First-principles data

## Sr2DyRuO6 in C2/m
HSE06 results
remark: 4f levels left out
computed minimum direct energy gap: 2.53 eV

## (111)-oriented fluorite CaF2 surface
r²SCAN results
VBM depth below vacuum: 8.5 eV
expt.: CaF2 (Fm-3m): ionisation energy = 11.96 eV (printed as work function, counted from valence band top)

## AgMgGaTe3 in I-42d
HSE06 results
computed minimum direct energy gap: 1.72 eV
computed Eg^SOC: 1.50 eV

## YNiAl4Ge2 in R-3m
r²SCAN results
formation energy: -0.6 eV atom⁻¹

## CrNi6Sn in P4/mmm
r²SCAN results
bulk modulus B0: 191 GPa

## Lu7HfNb8C16 in P-1
r²SCAN results
shear modulus: 179 GPa
E-modulus: 425 GPa

## AgZn2InTe4 in I-4, (100) surface
r2SCAN+rVV10 results
surface energy γ: 0.7 J/m2

## CdGaAsS in R3m
r2SCAN+rVV10 results
shear modulus: 30 GPa
E-modulus: 80 GPa